Simulation summary

[HSE06 (relaxed in HSE06)] oxygen interstitial (O_i) in low-density amorphous InGaZnO4, density 5.53 g/cc, at a site where it rests at charge 0 as a peroxide ion, with O bonded to Zn at 1.98 Å, In at 2.17 Å, and O bonded to Ga at 1.99 Å, Zn at 2.05 Å, In at 2.57 Å (remark: a learned potential made the glass; not checked against measurements, and a related check on crystals missed; one site in one model): effective Hubbard correlation energy U of the defect = -0.69 eV
[DFT-r2SCAN] H_i near the SiO2/4H-SiC(1-100) interface, 2.0 Å into the 4H-SiC from interface 1, bonded to 1 C + 1 Si at charge +1, bonded to 1 C at charge -1 (remark: one site in one model; the same calculation in HSE06 missed its lab check): effective correlation energy U_eff at charge state 0 = -0.24 eV